## TiN(111), with a full layer of O in the places of the next N, and H on one O in three, carrying the product of O-H* + Ru(acac)2(CO)2 → O-Ru(acac)(CO)2* + Hacac, H2 adsorbed, supercell area of 1.62 nm²
rev-vdW-DF2//r2SCAN+rVV10 results
remark: not checked against measurements; the precursor's own reaction is doubtful
non-dissociative adsorption energy (negative if bound): -0.04 eV

## amorphous HfO$_2$ with no terminating surface groups, reaction Hf(NMe2)4 → Hf(NMe2)3* + NMe2* (Hf(NMe2)4 = tetrakis(dimethylamido)hafnium) at a full inhibitor layer of butanethiol (bound by BuSH → C4H9S* + H*; 0.8 per nm²), surface cell area 1.19 nm², p = 10 Pa
transition-state theory on HSE06-D3(BJ)//r2SCAN+rVV10 results
remark: not checked against measurements; an unconfirmed saddle; one patch of a glass that a learned potential made; with estimated vibrations
Arrhenius activation energy for reaction from the adsorbed state (250 °C): 1.32 eV
log10 of the surface reaction rate constant relative to the adsorbed state, k in s⁻¹, T = 250 °C: 0.4
log10(k$_{rev}$/s⁻¹) at 250 °C: 8.5
log10 of the gross forward rate per site in s⁻¹ at 250 °C, not corrected for the reverse reaction: 0.4